Compound	Case	Method	Remark	O K-edge XANES onset shift (same atom, with defect minus without) [eV]	Shift in the center of gravity of the O K-edge absorption relative to the same atom without the defect [eV]
amorphous In-Ga-Zn-O (In:Ga:Zn = 1:4:1)	O atom (neighbours Ga at 1.83 Å (which has 4 O), Ga at 1.85 Å (4 O), In at 2.24 Å (5 O); 2.34 Å from the defect) at an O vacancy (charge +2; the missing O was bonded to 2 Ga and 1 Zn; nearest metals Ga at 2.1 Å, Ga at 2.4 Å, Ga at 2.8 Å, Ga at 3.0 Å and Zn at 3.2 Å)	r²SCAN with a full core hole	such values missed their lab check; a learned potential made the glass	0.34	-0.29